| Compound | Symmetry | System | Theory | Remark | WF [eV] |
|---|---|---|---|---|---|
| Y3Al | Pm-3m | (111) surface, 8.2 Å film | r2SCAN+rVV10 | - | 3.61 |
| Zr6CN2 | P-31m | (10-10) facet, 19.6 Å thick film | SOGGA | - | 3.05 |
| FeMnAs | F-43m | (110) facet, 7.7 Å thick film | MS-PBEl | doubtful | 4.21 |
| Pd3Ti2 | Cmcm | (110) facet, 4.4 Å thick film | HSE06 | - | 3.94 |
| BiAu | Fm-3m | (110) facet, 6.2 Å thick film | r2SCAN+SOC | doubtful: the k-mesh, or the interpolation on it, may be too coarse | 4.29 |
| CuCaP2 | Cmcm | (001) facet, 12.8 Å thick film | LDA | doubtful: the cells may differ in a second way, such as a distortion that only some of them made, so their differences needn't come from the stated change | 4.04 |
| SnIn2Rh2 | - | (10-10) slab, about 8 Å thick, orientation given in the ordered crystal's axes, with gallium in place of the outermost indium | PBEsol | - | 4.61 |
| AlGa2Pd4Sc | R-3m | (10-10) facet, 3.8 Å thick film | PBEsol | - | 3.96 |
| CaPtAl | P-62m | (10-10) surface, 11.8 Å film | r2SCAN | - | 2.56 |
| Ta2Ir2AlSb | I-42d | (110) surface, 8.6 Å film | r2SCAN | - | 4.38 |
| NiHfGe | Pnma | (100) facet, 9.7 Å thick film | r2SCAN+rVV10 | - | 4.68 |
| Cd6SSe5 | Cmmm | (010) facet, 16.8 Å thick film | LDA | - | 5.41 |
| Ni2GeSi | Pmc21 | (010) surface, 11.3 Å film | LDA | - | 4.42 |
| Ni2SnSb | P-6m2 | (11-20) surface, 5.9 Å film | LDA | - | 4.72 |
| CuYBC | P4/nmm | (100) facet, 3.5 Å thick film | r2SCAN+rVV10 | - | 3.52 |
| Ni2BaSi | - | (100) slab, ~10 Å thick, outermost Ba replaced by La | HSE06 | - | 3.46 |
| PtRhGe | F-43m | (110) facet, 10.1 Å thick film | HSE06 | - | 4.90 |
| In3Pd2PtY3 | P-62m | (10-10) facet, 6.6 Å thick film | HSE06 | - | 3.09 |
| Ga2CuInO4 | P-6m2 | (11-20) facet, 7.5 Å thick film | PBEsol | - | 4.47 |
| SnWNbS6 | - | freestanding sheet | LDA | - | 6.00 |
| In5TiZr4 | P4/mmm | (110) facet, 8.7 Å thick film | r2SCAN+SOC | - | 3.93 |
| ScZrRuCo | P4mm | (110) surface, 9.0 Å film | r2SCAN | doubtful | 4.14 |
| FeNaP | P4/nmm | (101) facet, 9.8 Å thick film | r2SCAN | doubtful | 3.79 |
| MgCu2Zn4 | I4/mmm | (100) surface, 9.5 Å film | PBEsol | doubtful | 4.09 |
| Cu4Mg2Ca | I4/mmm | (100) facet, 16.4 Å thick film | r2SCAN+rVV10 | - | 4.14 |
| Zr2Ge | - | (101) slab, ~10 Å thick, outermost Ge replaced by Al | PBEsol | - | 3.66 |
| AgY3Mg2 | P4/mmm | (110) facet, 10.4 Å thick film | HSE06 | - | 3.61 |
| IrSr2 | - | (110) slab, ~8 Å thick, outermost Ir replaced by Rh | HISS | - | 2.81 |
| In5P3As2 | R-3m | (11-20) surface, 7.8 Å film | r2SCAN+D4 | - | 4.86 |
| AgSrBa2 | Pnma | (010) facet, 11.1 Å thick film | HSEsol | - | 2.34 |
| palladium(II) selenide | - | (11-20) slab, ~11 Å thick, outermost Se replaced by S | HSE06 | - | 5.79 |
| AuCaSrN | Cmcm | (001) facet, 9.8 Å thick film | r2SCAN | doubtful | 3.04 |